strontium phosphide (SrP) (P6̄m2, hexagonal) by HSE → theoretical minimum direct band gap 1.806 eV
In₂AlAs₂Bi (Imm2, orthorhombic) by GGA-PBEsol → formation energy from the elements -0.10 eV/atom
magnesium selenide (MgSe₂) (R3̄m, rhombohedral), +1.2% (0001) biaxial strain by PET-OMat-S (machine-learned potential) → strain-induced change in total energy 1.848 meV per atom, average of the two in-plane principal stresses (tension taken as positive) 0.945 GPa
As₂Se₃ (C2/m, monoclinic), -3% [100] uniaxial strain by HSE06+D3(BJ) (remark: without LO-TO splitting) → highest Γ-point phonon frequency 261 cm-1
titanium sulfide (TiS) (P6₃/mmc, hexagonal), shear strain of +4.5% between the [112̄0] and [11̄00] directions by GGA-PBEsol → electronic density of states near the Fermi level (within about 0.2 eV) 0.514 states/eV per atom, mean Fermi speed 2.797 10⁵ m/s, strain-induced change in total energy 5.523 meV per atom, τ 3.087 GPa
intermetallic Zr₄PdAu (I422, tetragonal), lattice fixed to that of Zr₄PdCu by LDA → theoretical band gap 0.00 eV
Al3PAsSb (C2221), at 4.5 GPa by PBEsol+D3(BJ) → theoretical minimum direct band gap 1.051 eV
Li₅PO (P4/mmm, tetragonal) by PBEsol+D3(BJ) → theoretical band gap 0.43 eV
titanium nickel silicide (TiNiSi₄) (P4/mmm, tetragonal), +0.8% (100) biaxial strain by SevenNet-0 (machine-learned potential) → strain-induced change in total energy 0.897 meV per atom, average of the two in-plane principal stresses (tension taken as positive) 1.183 GPa
Sr₂Se₅S (P1, triclinic) by GGA-PBEsol → longitudinal acoustic velocity (polycrystalline average) 3.282 km s⁻¹, transverse acoustic velocity v_T in polycrystalline form 1.657 km s⁻¹, Debye temperature from elastic wave velocities 184.4 K
mercury zinc telluride (HgZn₃Te₄) (P4̄3m, cubic) by r²SCAN (remark: without LO-TO splitting) → highest Γ-point phonon frequency 173 cm-1
indium aluminum phosphide (InAl₂P₃) (Imm2, orthorhombic) by GGA-PBEsol → theoretical minimum direct band gap 1.548 eV
ZnSiSb2 (I-42d) by GGA-PBEsol → formation energy from the elements 0.05 eV/atom
Ga₃AlNSbAs₂ (Pm, monoclinic) by r2SCAN+D4 → electronic density of states near the Fermi level (within about 0.4 eV) 0.087 states/eV per atom, mixing energy relative to Ga₃AlNAs₃ and Ga₃AlNSb₃ in the Pm structure 25.70 meV per atom
In₃GaP₃As (Cm, monoclinic), -2.4% (001) biaxial strain by r²SCAN → frequency of the lowest Γ-point optical mode (negative values denote imaginary frequencies) 46.21 cm-1
gallium phosphide (GaP₂) (Pa3̄, cubic), lattice fixed to that of SiP₂ by HSE → theoretical band gap 0.00 eV